First-principles data

La2Ga2TeSe3 (space group Pm) | DFT (r2SCAN) | enthalpy of formation: -1.51 eV/atom
NbWS2Te2 (space group P3m1) | r²SCAN+rVV10 | calculated bandgap: 0.00 eV
InGaTe2 (space group Pmn2_1) | DFT-PBEsol (remark: without LO-TO splitting) | highest-frequency Γ mode without LO–TO splitting: 218 cm-1
AuCuAl2O4 (space group P-6m2) | DFT-PBEsol | mean atomic volume: 10.5 Å³/atom
La4NiPt3Si4 (space group C2), at 1.5 GPa | r²SCAN+rVV10+SOC | mean atomic volume: 21.2 Å³/atom
Ca4PBiBr2 (space group P2/m) | DFT (r2SCAN) | calculated lowest direct bandgap: 1.077 eV
InAl2P3 (space group I-4m2), under uniaxial strain of +2% in the [001] direction | DFT (r2SCAN) | calculated bandgap: 1.80 eV
AlGa3CO4 (space group Cc) | DFT-PBEsol | calculated bandgap: 3.01 eV
Ba2CaZn3O3S3 (space group R3), -4.5% biaxial strain in (0001), no Poisson relaxation | DD-r²SCANH | calculated bandgap: 4.99 eV
HgZnSeS (space group Cc), under uniaxial strain of -2.4% in the [010] direction | DFT (r2SCAN) | lowest zone-centre optic mode frequency (negative when imaginary): 31.19 cm-1
Nb5W (space group Cmmm) | DFT (LDA) | calculated bandgap: 0.00 eV
SnPbS2 (space group Pm) | rVV10 | enthalpy of formation: -0.64 eV/atom
VCu4 (space group C2/m) | DFT (r2SCAN) (remark: not the ground state) | polycrystalline longitudinal elastic wave velocity vl: 5.147 km s⁻¹ | transverse elastic wave velocity in the polycrystal: 2.550 km s⁻¹ | ΘD (elastic): 371.2 K
LiPd2Sn (space group Fm-3m) | HISS+SOC | calculated bandgap: 0.00 eV
Hf2Pt2Se7Te (space group P3m1), under an applied pressure of 4 GPa | r²SCAN+rVV10 | cell parameter a: 3.737 angstrom | lattice constant c: 21.83 angstrom | ρ_calc: 8.979 g/cm^3 | mean nearest-neighbour distance: 2.592 angstrom | shortest Se nearest-neighbour distance: 2.500 angstrom | longest Se–X distance (X = first-shell neighbor): 2.660 angstrom
Ag2SiS3 (space group Cc) | DFT-PBEsol (remark: doubtful) | mean high-frequency relative permittivity: 7.596 | isotropically averaged refractive index n(λ → ∞): 2.756